DFT results

According to TASK, an As dangling bond (backed by one Al, one Ga and one In) with added OH near the interface of Al2O3 on As-terminated In0.5Ga0.5As(001) (depth 0.8 Å in In<sub>0.5</sub>Ga<sub>0.5</sub>As from interface 2, between its lower As-terminated (001) face and Al<sub>2</sub>O<sub>3</sub>) (remark: one site in one model; one charge is only metastable; a lower structure may be missing; the passivant also bonds to other atoms; the passivant doesn't stay bonded at the defect; the defect moves or rebonds away from this site; a nearby site is lower; a lower state of another sort isn't counted; the same calculation in HSE06 missed its lab check) has a thermodynamic charge-state transition energy (0/-1) from the valence band top of In<sub>0.5</sub>Ga<sub>0.5</sub>As of -0.15 eV.
According to ωB97M-V//ωB97X-D3(BJ), the gas-phase dissociative electron attachment e⁻ + AlH2(OMe) → AlH(OMe)⁻ + H (remark: not checked against measurements) has a thermochemical threshold E<sub>th</sub>(0 K) of 2.44 eV.
According to r2SCAN ΔSCF on HSE06 geometries, a Si atom (bonded to 3 O at 1.65 to 1.74 Å and 1 Ti at 2.61 Å; bonded to the added Ti; 1.3 Å into the amorphous SiO2 from the interface) at Ti on Hf's site (charge -4; spin moment 2 μB; at the interface) in a stack of a-HfO<sub>2</sub>/a-SiO<sub>2</sub> stack (remark: atoms' shifts narrowly missed their lab check; one small model of the interface; the mean of any spin-split line; includes a wider rearrangement of the stack; atoms move off their sites; the frozen core made Si's shifts 12% too large in test molecules) has a Si 2p CLS vs. mean BE inside defect-free a-SiO<sub>2</sub> of -2.79 eV.
At the r2SCAN+rVV10 level, zinc-blende ZnS(110), with one H2S for each top Zn, a third of them split into SH and H (remark: the surface is metastable, as it has a lower form; a thin slab's edges, which may be those of its other face) shows a VBM vs. vacuum of -5.60 eV and a vacuum-aligned conduction band minimum of -2.56 eV.
At the PBE0-D3(BJ)//ωB97X-D3(BJ) level, the gas-phase dissociation Co(C2H4)2 → Co(C2H4) + C2H4 (remark: not checked against measurements; a ground state's spin is unsure) shows a bond dissociation energy at 0 K of 1.77 eV.
At the DD-r2SCAN level, Au<sub>Mg</sub> in magnesium oxide MgO in #225 (lowest-energy structure taken separately for each charge) (remark: the spin is unsure; not checked against measurements) shows a (0/+) CTL above the VBM of 3.52 eV, a dε(+1/0)/dP, referenced to the VBM of 18 meV/GPa and a shift per unit pressure of the (+1/0) trap depth measured from the conduction band edge, E<sub>C</sub> − E<sub>T</sub> of 47 meV/GPa.
According to PBE0-D3(BJ), the gas-phase reaction Al(C2H5)2I → AlH(C2H5)I + C2H4 (remark: the same calculation in ωB97M-V missed its lab check on main-group barriers; the saddle lies below the separated products) has a ΔH‡_298 (single step) of 130.9 kJ/mol and an Eyring activation entropy at 298 K and 1 bar (single step) of -11 J/(mol K).
At the PBE0-D3(BJ)//ωB97X-D3(BJ) level, the dissociation of an isolated CH<sub>2</sub>F<sub>2</sub> molecule into CHF<sub>2</sub> and H⁻ upon capture of a free electron (remark: not checked against measurements) shows a thermochemical threshold E<sub>th</sub>(0 K) of 3.53 eV.
According to DFT-r2SCAN, B at the Σ11 (113)[1-10] symmetric tilt grain boundary of fcc Cu (solute concentration at the boundary of 1 atom/0.85 nm²) (remark: not checked against measurements) has a free-surface segregation energy, ΔE<sub>seg</sub>^FS, relative to interstitial solute in bulk Cu, for the lowest-energy site on either fracture surface (negative = segregation favored) of -0.88 eV.
According to rev-vdW-DF2//r2SCAN+rVV10, the reaction Ru(tmm)(CO)3 → Ru(tmm)(CO)2* + CO* (Ru(tmm)(CO)3 = tricarbonyl(trimethylenemethane)ruthenium) at a full inhibitor layer of 3-hexyne (bound by hexyne → C6H9* + ½ H2; 3.4 per nm²) on bare W(110) slab (in-plane cell area 1.48 nm²) (remark: not checked against measurements; a higher saddle may lie on the way) has a ΔE<sub>TS</sub> (vs. separated reactants) of 2.49 eV, a reaction barrier from the adsorbed state of 2.90 eV and a ΔE<sub>TS</sub> = E<sub>TS</sub>(with inhibitor) − E<sub>TS</sub>(without inhibitor), best site on each surface of 7.41 eV.
At the transition-state theory on rev-vdW-DF2//r2SCAN+rVV10 level, the reaction O-H* + HfCpCl3 → O-Hf(C5H5)Cl2* + HCl (HfCpCl3 = trichloro(cyclopentadienyl)hafnium) on amorphous TiO<sub>2</sub> with 4.1 OH/nm² (1.46 nm² supercell, gas pressure 10 Pa) (remark: this method missed its lab check on sticking probabilities; one patch of a glass that a learned potential made; with estimated vibrations) shows a common logarithm of the net per-site reaction rate in s⁻¹ at 150 °C, competition from other reactions ignored of 4.1, a common logarithm of the net per-site reaction rate in s⁻¹ at 250 °C, competition from other reactions ignored of 4.1, a common logarithm of the net per-site reaction rate in s⁻¹ at 350 °C, competition from other reactions ignored of 4.0 and a common logarithm of the net per-site reaction rate in s⁻¹ at 450 °C, competition from other reactions ignored of 3.7.
According to CCSD(T)//ωB97X-D3(BJ), dissociative electron capture by gaseous ReO<sub>2</sub>F to give ReO<sub>2</sub>⁻ and atomic fluorine (remark: not checked against measurements; some of this molecule's thresholds have a large triples correction) has a thermochemical threshold E<sub>th</sub>(0 K) of 3.57 eV.